crystal	symmetry	system	method	remark	⁶³Cu quadrupole coupling constant CQ [MHz]
alpha-Al2O3	R-3c	Zn on Al's site next to interstitial Cu, charge +1, spin 1/2, about C1 symmetry, nucleus: Cu with 6 O at 1.95 to 2.09 Å, 1 Zn at 2.18 Å and 1 Al at 2.28 Å, part of the defect and with the most spin	PBEsol on HSE06 geometries	not checked against measurements	98.2
wurtzite ZnO	P63mc	copper on the zinc site next to sulfur on the oxygen site, charge +1, spin 1, about Cs symmetry, nucleus: Cu with 3 O at 1.88 to 1.90 Å and 1 S at 2.24 Å, part of the defect and with the most spin	PBEsol on HSE06 geometries	not checked against measurements; another electronic state than HSE06's	-49.0
m-HfO2	-	aluminum on the hafnium site next to copper in an interstitial position, charge -1, spin 1/2, about C1 symmetry, nucleus: Cu with 2 O at 1.92 to 1.95 Å, 1 Al at 2.53 Å and 3 Hf at 2.60 to 2.84 Å, part of the defect and with the most spin	DD-PBE0 on HSE06 geometries	not checked against measurements; this charge is never the stable one	-46.4
α-quartz SiO2	P3221	tin on the silicon site next to copper in an interstitial position, charge 0, spin 1/2, about C1 symmetry, nucleus: Cu with 3 O at 1.97 to 2.05 Å, part of the defect, 3.0 Å from the atom with the most spin	r2SCAN on HSE06 geometries	not checked against measurements; this charge is never the stable one	-59.1